Formula  Symmetry  Case  Theory  Remark  Result  lab value
IrPdGe2  Pmn21  (010) facet, t_film = 11.1 Å  DFT (r2SCAN)  -  surface energy 1.9 J/m2  -
TiPdNiSn  F-43m  -  DFT-PBEsol  -  density of states within about 0.4 eV of the Fermi level 0.671 states/eV per atom  -
La2RuZn4  P4/nmm  -  PET-OMat-S (machine-learned potential)  -  shear modulus (Hill average) 34.98 GPa; Young's modulus (Hill average) 90.71 GPa; elastic constant C11 115.3 GPa; elastic constant C12 54.88 GPa; elastic constant C13 50.77 GPa; elastic constant C33 125.0 GPa  -
Ti2V3C4  C2/m  (001) facet, t_film = 12.7 Å  PET-OMAD-S (machine-learned potential)  -  surface energy 2.1 J/m2  -
La5CoAu2  Pbam  (010) facet, t_film = 18.6 Å  r2SCAN+rVV10  -  work function 2.8 eV  -
MgCdZn2TeSe3  Pm  -  hybrid DFT (HSE06)  -  energy of mixing from MgCdZn2Te4 and MgCdZn2Se4 in the R3m structure 34.81 meV/atom  -
Sr2BiI  -  (11-20) slab, slab thickness of about 10 Å, indexed in the ordered cell, Bi atoms nearest the surface replaced with Sb  hybrid DFT (HSE06)  -  ionization potential 3.9 eV  -
TiVO4  Pmma  (110) surface, 7.9 Å film  WC  doubtful: it includes the strain energy of another functional's geometry  surface energy 1.1 J/m2  -
SrNiGeN  P4/nmm  (100) surface, 5.6 Å film  hybrid DFT (HSE06)  -  calculated band gap 0.0 eV  -
Ti3Nb2Ru5  P4/mmm  (110) surface, 8.7 Å film  DFT (r2SCAN)  -  work function 4.5 eV  -
Pd2NiGe4  R-3m  -  PET-OMat-S (machine-learned potential)  -  shear modulus (Hill average) 26.86 GPa; Young's modulus (Hill average) 74.21 GPa; elastic constant C11 123.8 GPa; elastic constant C12 96.12 GPa; elastic constant C13 79.57 GPa; elastic constant C33 190.9 GPa  -
NaTlO2  I41/amd  (001) surface, 9.4 Å film  DFT (r2SCAN)  doubtful  work function 5.4 eV  -
PtGe2  Fm-3m  (111) facet, t_film = 10.4 Å  r2SCAN+SOC  -  work function 4.5 eV  -
SrCu2O2  I41/amd  silver dopant on a copper site, 1/12 substitution  DD-r2SCANH  -  calculated widest gap near the Fermi level 3.510 eV; calculated gap between filled and empty levels 3.510 eV  undoped SrCu2O2 (I41/amd): band gap = 3.3 eV (298 K)
RuSn4  Ccce  (010) facet, t_film = 11.8 Å  DFT (r2SCAN)  -  density of states within about 0.2 eV of the Fermi level 0.666 states/eV per atom  -
Ba2Au  I4/mcm  (100) facet, t_film = 3.9 Å  DFT (r2SCAN)  -  work function 2.1 eV  -
CdHg2Zn2Te5  C2  -  AM05  -  electron effective mass 0.03 m_e  -
Y5Bi4Se  I4/m  (100) facet, t_film = 14.5 Å  DFT (r2SCAN)  -  work function 3.5 eV  -
Pd2Al  -  (001) slab, t ≈ 15 Å, outermost Pd atoms replaced with Au  vdW-DF3-opt1  -  work function 5.1 eV  -
fluorite-type AuIn2  -  (311) facet, t_film = 11.8 Å  MGGAC  -  work function 4.5 eV  -
K3MnH5  I4/mcm  -  DFT (r2SCAN)  not the ground state  largest spin moment on one atom 3.660 μB  -
SnPt2S6  C2/m  -  rev-vdW-DF2  -  volume 21 Å³/atom  -
Co2AsTe2  P63/mmc  2D form, 2 monolayers  r2SCAN+rVV10  -  work function 4.8 eV  -
BaZnOS  Pca21  (100) facet, t_film = 15.6 Å  DFT (r2SCAN)  -  electron affinity 2.0 eV  -